{"formula": "Mo3WS8", "sg": "No. 25", "xc": "DFT (r2SCAN)", "remark": "doubtful: it includes the strain energy of another functional's geometry", "enthalpy of formation [eV/atom]": -1.0}
{"formula": "Ni2GeSi", "sg": "No. 25", "xc": "DFT (PBEsol)", "remark": "doubtful: it includes the strain energy of another functional's geometry", "enthalpy of formation [eV/atom]": -0.4}
{"formula": "Pd4CoFe", "sg": "No. 8", "xc": "SevenNet-0 (machine-learned potential)", "enthalpy of formation [eV/atom]": 0.0}
{"formula": "Pt3S2Se4", "sg": "No. 8", "xc": "DFT-LDA", "enthalpy of formation [eV/atom]": -0.5}